First-principles data

With PET-OMAD-S (machine-learned potential), we obtain for HgZnSiSe$_4$ (I$\bar{4}$) a Voigt–Reuss–Hill shear modulus of 20.22 GPa, a Hill-averaged Young's modulus of 51.83 GPa, an elastic stiffness coefficient c$_{11}$ of 64.61 GPa, an elastic stiffness coefficient c$_{12}$ of 43.37 GPa, an elastic stiffness coefficient c$_{13}$ of 25.46 GPa and an elastic stiffness coefficient c$_{33}$ of 48.89 GPa.